Calculations on acetic acid adsorbed on clean Cu(111) surface (0.88 nm² cell) with r2SCAN+rVV10 yield a shortest O–Cu distance between the molecule and the surface (O in the molecule, Cu in the surface) of 2.08 angstrom and a net Bader charge of the adsorbed molecule of -0.04 e.